First-principles data

Task: estimate the BKS (force field) result for alpha-cristobalite silica in P4₁2₁2.
Answer: relative energy E_rel (reference: P6422 structure) 45.38 meV/atom